monoclinic IrCo$_2$ (C2/m, monoclinic), (100) facet, thickness t = 8.9 Å; r²SCAN; mean distance to the nearest neighbour 2.423 Å; distance between the film's outermost nuclei 7.840 Å; shortest distance between two atoms 2.307 Å
orthorhombic Rb$_2$AuBi (Cmcm, orthorhombic), manganese at the gold position, site fraction 1/8; HSE06; calculated widest gap near the Fermi level 0.588 eV; calculated gap between filled and empty levels 0.138 eV; net spin moment of the cell 4 μB; largest spin moment on one atom 4.305 μB